First-principles data

Formula	Space group	System	Method	Remark	Result
ZnGaSbTe	Pmc21	temperature: 600, bands: hse06, carriers: electrons, doping: 19	strained cells' levels (r2SCAN, without spin-orbit coupling)	-	CBM deformation potential E_def 4.4 eV
H2HgO4P	No. 14	-	r2SCAN+rVV10	-	V/N 12.2 Å^3/atom
Ni3PtZn4	No. 139	-	r²SCAN	-	bulk modulus B0 177 GPa
GaNiTa	No. 216	-	r²SCAN	-	total magnetic moment per atom 0.00 μ_B/atom
InScTe3	No. 36	-	a photodiode's simulation (drift-diffusion, with HSE06's gap and carriers and r2SCAN+rVV10's spectrum)	-	bandwidth (BW) as a photodiode 16.92 GHz; efficiency-bandwidth product 7.28 GHz; saturation current density J_sat 6836.7 A/cm²; quantum efficiency η at λ = 850 nm 43 %
Na4O5Po	No. 2	-	r²SCAN	-	shear modulus 42 GPa; Young's modulus 103 GPa
AcO6Ta2	No. 123	-	r²SCAN	-	minimum plasma frequency over polarization directions 2.76 eV; median-to-maximum ratio of the plasma frequencies along the three principal axes 1; solar absorptance of a flat surface 63 %; visible light transmittance of a film 10 nm thick 94 %; Q_LSP (−ε′/ε″) at 633 nm 0.00; reflectance R at λ = 633 nm 4 %
BaPbSr2Te4	No. 65	-	r²SCAN	-	shear modulus 21 GPa; Young's modulus 53 GPa
Mo2N4Zr	No. 9	-	r2SCAN, at 300 K with vibrations	-	r2SCAN volume at 300 K including vibrational effects 11.48 Å^3/atom
Ag3CdIn4(213) surface	No. 139	-	r2SCAN+rVV10	-	specific surface energy 0.68 J/m2
neodymium aluminate perovskite	No. 167	-	HSE06	4f levels left out	theoretical min. direct gap 5.76 eV
Be3O6Te	No. 148	-	r²SCAN	-	high-frequency dielectric constant ε∞ (r2SCAN) 2.95
FeHfTe(331) surface	No. 216	no spin	r²SCAN	may be polar	specific surface energy 1.67 J/m2
BiCaMg4Sb3Sr	No. 156	-	HSE06	-	theoretical band gap Eg 1.39 eV
tetragonal barium peroxide	No. 139	-	r²SCAN	-	shear modulus 40 GPa; Young's modulus 102 GPa
N5Zr4(001) surface	No. 12	-	GGA-PBEsol	-	E_vac − EF 3.65 eV